At the optB88-vdW//rev-vdW-DF2 level, the reaction cyclo[CCH2CHCHCCH2CHCH]* → cyclo[CCH2CHCHCCHCHCH]* + H* on Rh(100) (remark: the same calculation in rev-vdW-DF2 missed its lab check) shows a transition-state energy relative to the adsorbed reactant of 0.62 eV. According to r2SCAN+rVV10//rev-vdW-DF2, the reaction Ru(dmpd)2* → Ru(dmpd)* + dmpd* on Ru(0001) precovered with 0.6 dmpd per nm² (1.59 nm² cell, dmpd: 2,4-dimethylpentadienyl) (remark: the same calculation in rev-vdW-DF2 missed its lab check on clean surfaces' barriers; the path may rise further; only an estimate, as no saddle converged) has a transition-state energy relative to the adsorbed reactant of 1.18 eV. At the RPBE//rev-vdW-DF2 level, Cl loss from adsorbed Al(CH3)2Cl to give Al(CH3)2* and Cl* on the Al/Sc termination of Al3Sc(111) after preadsorption of 4.3 N(CH3)2/nm² (supercell area of 1.16 nm²) (remark: the surface itself rearranges; the layer rearranges into a higher form than its reference, and a lower one may exist; an adsorbed state may be short-lived; the barrier may be far too high, as the path may not begin at the reactant's lowest pose; a lower path, on which other bonds change too, may exist; the reactant is unbound in this method, so this means little) shows a transition-state energy relative to the adsorbed reactant of 1.72 eV. According to rev-vdW-DF2, SiHCl3* → SiHCl2* + Cl* on the Ni-terminated δ-Ni2Si(100) surface (b < a < c setting) with 13.4 Si/nm² preadsorbed (supercell area of 1.05 nm²) (remark: this method missed its lab check on clean surfaces' barriers) has a transition-state energy relative to the adsorbed reactant of 0.49 eV and an E_a,app (from the gas-phase reactant) of 0.02 eV.